DFT results

We ran HSE06-D3(BJ)//r²SCAN+rVV10 on the reaction O-H* + (O)2AlEt* → (O)3Al* + C2H6 (later ligand exchange; following O-H* + AlEt3 → O-AlEt2* + C2H6 and then O-H* + O-AlEt2* → (O)2AlEt* + C2H6; the grafted Al is bonded to one Al, two O and one OH of the surface) on hydroxylated α-Al2O3(0001), with 15.3 bridging OH per nm² (1.37 nm² cell) (remark: not checked against measurements) and found that its ΔE to the non-interacting products (reaction energy) is 1.82 eV and its reaction energy to separated products at the most favourable site found is 1.37 eV.
When an O atom (bonded to 1 In and 3 Zn; 2.49 Å from the defect) at interstitial H (charge -1; as H on metal; nearest metals Zn at 1.6 Å, Zn at 1.8 Å, Zn at 1.8 Å, Zn at 2.5 Å and Zn at 3.3 Å) in amorphous In-Zn oxide (In:Zn = 1:3) is calculated with LAK on r²SCAN geometries (remark: such values missed their lab check; a learned potential made the glass; usually not the lowest form at this charge), the oxygen-17 quadrupolar coupling C_Q is -3.15 MHz.
We ran r2SCAN on C on O's site with added F near the interface of amorphous Al2O3 on amorphous InGaZnO4 (1.2 Å into the amorphous InGaZnO4 from interface 1) (remark: one site in one model; includes a wider rearrangement of the stack; a nearby site is lower; a lower state of another sort isn't counted; not checked against measurements) and found that its fluorine binding energy (positive when bound, relative to the free atom) for a charge-conserving reaction at q = +3 is 5.52 eV, its detachment energy of fluorine as a free atom when the Fermi level lies at the valence band edge of amorphous InGaZnO4 is 2.35 eV, its binding energy with respect to atomic F (positive = exothermic binding) at E_F = E_V + E_g/2 of amorphous InGaZnO4 is 3.11 eV and its E_b(F) at E_F = E_C of a-InGaZnO4 (vs. free F atom, E_b > 0 means bound) is 3.86 eV.
We ran CCSD(T)//ωB97X-D3(BJ) on e + CHBrI → H + CBrI+ + 2e (dissociative ionization, gas phase) (remark: not checked against measurements) and found that its 0 K thermochemical threshold energy is 12.21 eV.
When *CH2NH → *CHNH + *H on the Co/Si-terminated CoSi(100) facet is calculated with harmonic transition-state theory on RPBE//rev-vdW-DF2, the log₁₀ of the forward rate constant k_f (s⁻¹) at 200 °C is 6.1, the log₁₀ of the forward rate constant k_f (s⁻¹) at 300 °C is 7.4, the log₁₀ of the forward rate constant k_f (s⁻¹) at 400 °C is 8.3, the log10 of the backward rate constant in site⁻¹ s⁻¹ at 300 °C and unit coverages is 10.1 and the log10 of the reaction probability per incident gas molecule at 300 °C is -0.6.
When gaseous SnMe3(O2CH)⁺ (doublet, cation of: (formato)trimethyltin) is calculated with ωB97X-D3(BJ), the Sn Hirshfeld charge is 0.72 e, the min. Hirshfeld charge per Me ligand is 0.06 e, the highest Hirshfeld charge on any one methyl ligand is 0.24 e, the Hirshfeld charge on the formato ligand is -0.08 e, the unpaired spin population on tin from Hirshfeld analysis is 0.12 and the Hirshfeld spin population per methyl ligand (minimum value) is 0.04.
When a lithium-on-titanium substitution in TiN is calculated with r2SCAN (remark: not checked against measurements), the isotropic elastic dipole (positive for lattice expansion) is -3.9 eV.
When the reaction CH3OH* + Br* → CH3O* + HBr* on the Mo(110) surface is calculated with r²SCAN+rVV10//rev-vdW-DF2 (remark: the same calculation in rev-vdW-DF2 missed its lab check), the activation barrier from reactants adsorbed at infinite separation is 1.43 eV.
When gaseous (CH3)2SiHOSiH(CH2)CH3 is calculated with ωB97M-V//ωB97X-D3(BJ) (remark: not checked against measurements), the adiabatic ionization energy (rearranged cation) is 5.43 eV.
We ran rev-vdW-DF2 on C2H4 adlayer on the Ir(211) surface (lateral cell area: 1.09 nm²) and found that its average binding energy per adsorbate at 0.9 per nm², with negative meaning bound is -2.01 eV, its average binding energy per adsorbate at 1.8 per nm², with negative meaning bound is -2.01 eV, its average binding energy per adsorbate at 2.7 per nm², with negative meaning bound is -2.01 eV, its average binding energy per adsorbate at 3.7 per nm², with negative meaning bound is -1.85 eV, its average binding energy per adsorbate at 5.5 per nm², with negative meaning bound is -1.52 eV and its average binding energy per adsorbate at 6.4 per nm², with negative meaning bound is -1.29 eV.
When an O atom (bonded to 2 Si at 1.59 to 1.67 Å with an angle of 138°; 3.4 Å from the defect's centre; 0.8 Å into the amorphous SiO2 from the Si0.75Ge0.25/SiO2 interface at the channel's lower face) at a Si dangling bond (backed by two Ge and one Si) (charge -1; 0.3 Å into the Si0.75Ge0.25 from the Si0.75Ge0.25/SiO2 interface at the channel's lower face) in a stack of HfO2/SiO2 on (001) Si0.75Ge0.25 coherently strained to silicon is calculated with r²SCAN ΔSCF on HSE06 geometries (remark: atoms' shifts narrowly missed their lab check; one small model of the interface; the alloy is an ordered stand-in), the O 1s binding energy shift with respect to the same atom without the defect is -0.48 eV.
We ran r²SCAN on r²SCAN+rVV10 geometries on an O atom (bonded to C, and to Zn of the surface) of intact adsorbed W(CO)6 on bare non-crystalline InGaZnO4 (coverage 0.86 × 10¹⁴ cm⁻²) (remark: one small patch, and a learned potential made the glass; a bond of the surface opens) and found that its ground-state q_Bader(O) is -1.25 e, its Bader charge on O in the core-hole state, including the charge of the hole is -0.76 e and its Bader electrons gained by the adsorbate upon core-hole creation (overestimates the charge transfer) is 0.29.